According to PBEsol, the (110) Hf₂Au surface in I4/mmm, no. 139 (t_film = 6.8 Å) has a surface energy of 2.13 J/m2.
At the MACE-MPA-0 (machine-learned potential) level, the (001) NiSbS surface in P2₁3, no. 198 (t_film = 8.9 Å) shows a surface energy of 0.53 J/m2.
According to LDA, the (11-20) surface of CdHgSTe in R3m (4.4 Å film) (remark: doubtful: it includes the strain energy of another functional's geometry) has a surface energy of 0.26 J/m2.
At the optB88-vdW level, the (010) IrCu₂Al₃ surface in Cmmm, no. 65 (t_film = 6.3 Å) (remark: doubtful: it includes the strain energy of another functional's geometry) shows a surface energy of 1.38 J/m2.
According to MS2, the (11-20) surface of TiSiC2 in P3m1 (9.7 Å film) (remark: doubtful: it includes the strain energy of another functional's geometry) has a surface energy of 2.02 J/m2.
According to PET-OMat-S (machine-learned potential), the (001) YP surface in Fm-3m, no. 225 (t_film = 5.6 Å) has a surface energy of 0.71 J/m2.
At the WC level, the (100) AlB₂N₃ surface in I-4m2, no. 119 (t_film = 8.1 Å) (remark: doubtful: it includes the strain energy of another functional's geometry) shows a surface energy of 2.49 J/m2.
At the PBEsol level, the (11-20) Si₂CGe surface in P3m1, no. 156 (t_film = 6.9 Å) (remark: doubtful: it includes the strain energy of another functional's geometry) shows a surface energy of 0.50 J/m2.
At the PBE+D3 level, the (11-20) GaAlO₃ surface in R3c, no. 161 (t_film = 4.9 Å) (remark: doubtful: it includes the strain energy of another functional's geometry) shows a surface energy of 1.95 J/m2.
At the PET-OMat-S (machine-learned potential) level, the (0001) Fe₄CoNi₂ surface in R-3m, no. 166 (t_film = 11.5 Å) shows a surface energy of 2.18 J/m2.
According to PBEsol, the (110) AuLiGa surface in F-43m, no. 216 (t_film = 19.1 Å) has a surface energy of 0.69 J/m2.
At the PET-OMat-S (machine-learned potential) level, the (110) chalcopyrite In₀.₅Ga₀.₅P surface in I-42d, no. 122 (t_film = 8.0 Å) shows a surface energy of 0.64 J/m2.
At the MACE-MPA-0 (machine-learned potential) level, the (010) surface of CoNiSi2 in Pmc21 (11.7 Å film) shows a surface energy of 2.96 J/m2.
According to r2SCAN, the (100) ScAu₂ surface in I4/mmm, no. 139 (t_film = 3.5 Å) (remark: doubtful: it includes the strain energy of another functional's geometry) has a surface energy of 1.59 J/m2.
At the PET-MAD-S 1.6+D3(BJ) (machine-learned potential) level, the (110) t-LaVO₄ surface (t_film = 5.3 Å) shows a surface energy of 0.88 J/m2.
According to PBEsol, the (010) ordered Ga₀.₅Al₀.₅N surface in Cm, no. 8 (t_film = 4.7 Å) has a surface energy of 2.24 J/m2.